Simulation summary

| Formula | Symmetry | Method | Lowest optical-branch frequency at the BZ center (negative for an imaginary mode) [1/cm] |
|---|---|---|---|
| Lu3GeN3O2 | Fmm2, #42 | MACE-MPA-0 (machine-learned potential) | -71.41 |